First-principles data

Within PET-OMat-S (machine-learned potential), TiAgPt2 (space group P-6m2) is found to have a softest optical mode frequency at q = 0 (negative if unstable) of 49.34 1/cm.

ScCuS₂ (space group #156) (+0.8% uniaxial strain along [0001]) was studied in GGA-PBEsol, where its softest optical mode frequency at q = 0 (negative if unstable) equals 107.6 1/cm, its average lattice thermal conductivity at 300 K equals 5.135 W/m·K, its lattice contribution to the thermal conductivity normal to the c axis at 300 K equals 5.592 W/m·K, its lattice thermal conductivity parallel to c (300 K) equals 4.220 W/m·K and its lattice thermal conductivity (κ_xx + κ_yy + κ_zz)/3 at 300 K with one isotope per element equals 5.157 W/m·K.

Within GGA-PBEsol, Ga₃P₂Sb (space group #119) is found to have a softest optical mode frequency at q = 0 (negative if unstable) of 60.32 1/cm, an average lattice thermal conductivity at 300 K of 20.36 W/m·K, a lattice contribution to the thermal conductivity normal to the c axis at 300 K of 24.42 W/m·K and a lattice thermal conductivity (κ_xx + κ_yy + κ_zz)/3 at 300 K with one isotope per element of 21.04 W/m·K.

Within SevenNet-0 (machine-learned potential), Si₃HfCN₃ (space group #99) is found to have a softest optical mode frequency at q = 0 (negative if unstable) of -432.7 1/cm.

Within GGA-PBEsol, Pt2CuAg (space group P4/mmm) is found to have a softest optical mode frequency at q = 0 (negative if unstable) of 97.53 1/cm.

L1₁-ordered PtCu (+4.5% uniaxial strain along [0001], other dimensions held) was studied in EAM (force field), where its softest optical mode frequency at q = 0 (negative if unstable) equals 78.62 1/cm.

Within GGA-PBE, zincblende BeS (space group #216) (-1.5% uniaxial strain along [111]) is found to have a softest optical mode frequency at q = 0 (negative if unstable) of 562.6 1/cm.

Within GGA-PBEsol, CaSnN₂ (space group #166) is found to have a softest optical mode frequency at q = 0 (negative if unstable) of 76.60 1/cm.